At the HSE06 level, the (Mg_Al + Li_Al) complex in aluminum nitride (AlN) (charge -1, spin 1, about Cs symmetry, nucleus: Mg with 4 N at 2.01 to 2.05 Å, part of the defect, 2.02 Å from the atom with the most spin) shows a magnesium-25 quadrupole coupling constant eQV_zz/h of 5.57 MHz, an EFG asymmetry (V_xx − V_yy)/V_zz of 0.71, an integrated spin magnetization in the atom's Voronoi volume of 0.003 electrons, a s-orbital spin population in the atom's PAW sphere of -0.001 electrons and a N_d↑ − N_d↓ in the atom's PAW sphere of 0.002 electrons.
At the r²SCAN on r²SCAN+rVV10 geometries level, an unsupported 12-cation-layer (011) slab cleaved from ferroelectric o-ZrO2 (Pca21) (polar axis c, with 3 H2O taken up on each face and 1 × (H⁺ taken off on the positive face and H⁺ added on the negative face) per 38 Å² cell) (remark: not checked against measurements; the bare film is only metastable) shows an E_ads(H2O) per cell vs. the bare slab (negative = favourable) of -9.777 eV.
At the r2SCAN level, the (La_Zr + La_Hf) complex in hafnium zirconium oxide (HfZrO4) (space group Pc) (polar orthorhombic phase, Hf and Zr in alternate (001) planes, charge 0) (remark: such values missed their lab check) shows an initial-state chemical shift of the oxygen 1s binding energy for one atom 4.5 Å from the centre of the defect, referenced to the perfect lattice of 0.07 eV and an initial-state chemical shift of the oxygen 1s binding energy for one atom 5.1 Å from the centre of the defect, referenced to the perfect lattice of 3.13 eV.
According to r²SCAN with HSE06 band edges, the point defect Pd_Al in yttrium aluminum nitride (YAl3N4) (space group Cm) (an ordered alloy, on the 2a site with 4 N neighbours at a mean 1.95 Å, in the growth that favours it most, with chemical potentials relative to the elements of -0.22 eV for Pd and -2.23 eV for Al) (remark: the host itself is unstable; the chemical potentials are unsure; not checked against measurements) has a formation energy at the VBM for charge state +2 of 2.00 eV, a formation energy at the VBM for charge state +1 of 2.91 eV, a formation energy at the VBM for charge state 0 of 3.91 eV, a formation energy at the VBM for charge state -1 of 5.84 eV, a formation energy at the VBM for charge state -2 of 8.38 eV and a formation energy at the VBM for charge state -3 of 11.67 eV.
At the LAK ΔSCF on r²SCAN geometries level, an O atom (bonded to 1 W at 1.99 Å and 2 Hf at 2.09 to 2.14 Å; 2.2 Å from the defect's centre; 2.1 Å into the monoclinic HfO2(010) from the electrode's outer plane) at an O vacancy (1.8 Å into the monoclinic HfO2(010) from the electrode's outer plane) in a stack of m-HfO2(010) between two W(110) contacts (5.6 extra O/nm²) (remark: atoms' shifts narrowly missed their lab check; one small model of the interface; the shift's zero is unsure by a few tenths of an eV) shows a BE(O 1s) − mean BE(O 1s in defect-free monoclinic HfO2(010), 3–5.5 Å from the metal) of -0.78 eV.
According to optB88-vdW//rev-vdW-DF2, the dissociation of adsorbed N2H4 into 2 adsorbed NH2 on Ir(111) with 7.8 preadsorbed CO per nm² (1.03 nm² cell) (remark: the same calculation in rev-vdW-DF2 missed its lab check on clean surfaces' barriers; the layer rearranges into a higher form than its reference, and a lower one may exist; the saddle is mainly another motion than the bond's breaking) has a barrier height from the adsorbed reactant to the transition state of 0.58 eV, a reverse E_a relative to isolated adsorbed products of 1.37 eV and a difference in gas-referenced transition-state energy between the covered and clean surfaces (covered − clean) of 0.69 eV.
According to r2SCAN, anatase TiO2 (I41/amd) with Zr on 1.56% of the Ti sites (4.6×10²⁰ cm⁻³) (periodic array of neutral dopants, at the undoped r2SCAN lattice, no spin-orbit coupling) (remark: not checked against measurements) has a doping-induced valence band edge shift (aligned at the host cores) of -0.006 eV, a spectral weight P_Km(k) of the valence band edge state of 99 %, a zirconium character of the valence band edge of 0.1 %, a change in CBM energy due to doping, with the host atom cores as reference of 0.010 eV, an unfolded spectral weight of the conduction band minimum of 99 % and a percentage contribution of zirconium to the conduction band minimum (CBM) of 0.3 %.
According to r2SCAN, the point defect Sc_Co in cobalt silicide (CoSi2) (space group Fm-3m) has a net Bader charge of scandium of 1.34 e, a local magnetic moment on Sc of 0 Bohr magnetons, a relaxation volume ΔV_rel of 16.6 Å^3, a shortest scandium-silicon distance of 2.50 Å and a shortest scandium-cobalt distance of 3.15 Å.
At the r²SCAN+rVV10 level, a Si atom (in Cl2HSi; bonded to H and 2 Cl, and to O of the surface) of reacted SiHCl3 (split into Cl2HSi (on O) and Cl (on La)) on (0001)-oriented hexagonal La2O3 with a hydroxylated surface carrying 10.0 OH sites per nm² (coverage 0.83 per nm²) (remark: one of several forms of this termination; the surface is metastable, as it has a lower form; other products may be lower) shows a Si–H bond length of 1.48 Å, a shortest Si–Cl bond length of 2.06 Å, a distance from Si to its farthest bonded Cl neighbor of 2.07 Å, a r(Si_ads–O_surf) of 1.58 Å and a z − z(top heavy atom of the adsorbate-free surface) of 1.6 Å.
According to HSE06 (partly with r²SCAN force constants) + T-matrix and Boltzmann transport, the point defect N_Te in zinc telluride (ZnTe) (charge -1, no free-carrier scattering, 1e20 defects/cm³) (remark: the same calculation in r2SCAN missed its lab check on dopants that give free carriers; the defect's scattering is probably a little low) has a κ_L (300 K, boundary MFP 20 nm) of 2.27 W/mK, a κ_L (300 K, boundary MFP 100 nm) of 4.47 W/mK and a κ_L (300 K, boundary MFP 1000 nm) of 8.73 W/mK.
At the RPBE on r²SCAN geometries level, vanadium interstitial in amorphous Ru80P20 (relaxed from the largest voids, mean over sites) (remark: not checked against measurements; a learned potential made the glass) shows a dissolution energy relative to bulk V of -0.42 eV and an E_sol at the saddle point of the easiest hop, referenced to bulk V of 0.58 eV.
According to HSE06, P on Si's site with added H near the interface of Si4O5N2 on Si(001) (3.5 Å into the Si from interface 1) (remark: one site in one model; shallow levels aren't counted; its depth differs with its charge) has an energetically favored charge state with E_F at the VBM of silicon of 2 e and an equilibrium defect charge for the Fermi level at E_C of Si of 0.00 e.